compound; symmetry; theory; result
Cu3 Ga4 Ge1 Sr2; P4̄m2, #115; DFT-r2SCAN; "PDOS(E_F) of strontium 4d orbitals per eV per atom of Sr 0.43; PDOS(E_F) of copper 3d orbitals per eV per atom of Cu 0.11; PDOS(E_F) of gallium 4s orbitals per eV per atom of Ga 0.050; PDOS(E_F) of gallium 4p orbitals per eV per atom of Ga 0.45; PDOS(E_F) of germanium 4s orbitals per eV per atom of Ge 0.048; PDOS(E_F) of germanium 4p orbitals per eV per atom of Ge 0.22"
ordered ScIn₀.₇₅Al₀.₂₅; P4/mmm, #123; DFT-r2SCAN; "PDOS(E_F) of scandium 3d orbitals per eV per atom of Sc 0.80; PDOS(E_F) of indium 5s orbitals per eV per atom of In 0.018; PDOS(E_F) of indium 5p orbitals per eV per atom of In 0.19; PDOS(E_F) of aluminum 3p orbitals per eV per atom of Al 0.16"
Ag1 Ga3 Sr2 Zn4; P4̄m2, #115; DFT-r2SCAN; "PDOS(E_F) of strontium 4d orbitals per eV per atom of Sr 0.67; PDOS(E_F) of silver 4d orbitals per eV per atom of Ag 0.059; PDOS(E_F) of zinc 3d orbitals per eV per atom of Zn 0.013; PDOS(E_F) of gallium 4s orbitals per eV per atom of Ga 0.036; PDOS(E_F) of gallium 4p orbitals per eV per atom of Ga 0.60"
RaYbAgSe3; Cmcm; r²SCAN+rVV10; "PDOS(E_F) of silver 4d orbitals per eV per atom of Ag 0.11; PDOS(E_F) of radium 6d orbitals per eV per atom of Ra 0.031; PDOS(E_F) of ytterbium 5d orbitals per eV per atom of Yb 0.036; PDOS(E_F) of ytterbium 4f orbitals per eV per atom of Yb 1.76; PDOS(E_F) of selenium 4p orbitals per eV per atom of Se 0.26"
La4 N1 S2 Se1; P2/m, #10; DFT-r2SCAN; "PDOS(E_F) of lanthanum 5d orbitals per eV per atom of La 0.67; PDOS(E_F) of lanthanum 4f orbitals per eV per atom of La 0.13; PDOS(E_F) of nitrogen 2p orbitals per eV per atom of N 0.058; PDOS(E_F) of selenium 4p orbitals per eV per atom of Se 0.043; PDOS(E_F) of sulfur 3p orbitals per eV per atom of S 0.067"
La12 Ni5 Zn1; Immm, #71; DFT-r2SCAN; "PDOS(E_F) of lanthanum 5d orbitals per eV per atom of La 0.88; PDOS(E_F) of lanthanum 4f orbitals per eV per atom of La 0.093; PDOS(E_F) of nickel 3d orbitals per eV per atom of Ni 0.23; PDOS(E_F) of zinc 3d orbitals per eV per atom of Zn 0.008"
V4Mn3Co; Pmmm; DFT-r2SCAN; "PDOS(E_F) of vanadium 3d orbitals per eV per atom of V 0.53; PDOS(E_F) of manganese 3d orbitals per eV per atom of Mn 0.38; PDOS(E_F) of cobalt 3d orbitals per eV per atom of Co 0.27"
Sc11Mg9Zn4; Cmmm; DFT-r2SCAN; "PDOS(E_F) of scandium 3d orbitals per eV per atom of Sc 1.32; PDOS(E_F) of zinc 3d orbitals per eV per atom of Zn 0.017"
Hg1 Li4; I4/m, #87; DFT-r2SCAN; PDOS(E_F) of mercury 5d orbitals per eV per atom of Hg 0.011
In3 Ir1 Ti12; P4/mmm, #123; DFT-r2SCAN; "PDOS(E_F) of titanium 3d orbitals per eV per atom of Ti 0.86; PDOS(E_F) of iridium 5d orbitals per eV per atom of Ir 0.25; PDOS(E_F) of indium 5s orbitals per eV per atom of In 0.014; PDOS(E_F) of indium 5p orbitals per eV per atom of In 0.17"
Ag3 Al1 Au4; P4/mmm, #123; DFT-r2SCAN; "PDOS(E_F) of silver 4d orbitals per eV per atom of Ag 0.041; PDOS(E_F) of gold 5d orbitals per eV per atom of Au 0.077; PDOS(E_F) of aluminum 3p orbitals per eV per atom of Al 0.25"
In1 Sc2; P6₃/mmc, #194; DFT-r2SCAN; "PDOS(E_F) of scandium 3d orbitals per eV per atom of Sc 1.17; PDOS(E_F) of indium 5s orbitals per eV per atom of In 0.004; PDOS(E_F) of indium 5p orbitals per eV per atom of In 0.13"
B1 Hf2 In1; R3̄m, #166; DFT-r2SCAN; "PDOS(E_F) of hafnium 5d orbitals per eV per atom of Hf 0.54; PDOS(E_F) of indium 5s orbitals per eV per atom of In 0.034; PDOS(E_F) of indium 5p orbitals per eV per atom of In 0.39; PDOS(E_F) of boron 2p orbitals per eV per atom of B 0.15"
Ag1 Ba2 In4 Pt3; P4̄m2, #115; DFT-r2SCAN; "PDOS(E_F) of barium 5d orbitals per eV per atom of Ba 0.56; PDOS(E_F) of platinum 5d orbitals per eV per atom of Pt 0.25; PDOS(E_F) of silver 4d orbitals per eV per atom of Ag 0.050; PDOS(E_F) of indium 5s orbitals per eV per atom of In 0.074; PDOS(E_F) of indium 5p orbitals per eV per atom of In 0.65"
Mn5 Si3; I4mm, #107; DFT-r2SCAN; "PDOS(E_F) of manganese 3d orbitals per eV per atom of Mn 0.79; PDOS(E_F) of silicon 3p orbitals per eV per atom of Si 0.16"
Ag14InGa; Amm2; DFT-r2SCAN; "PDOS(E_F) of silver 4d orbitals per eV per atom of Ag 0.044; PDOS(E_F) of indium 5s orbitals per eV per atom of In 0.13; PDOS(E_F) of indium 5p orbitals per eV per atom of In 0.43; PDOS(E_F) of gallium 4s orbitals per eV per atom of Ga 0.14; PDOS(E_F) of gallium 4p orbitals per eV per atom of Ga 0.50"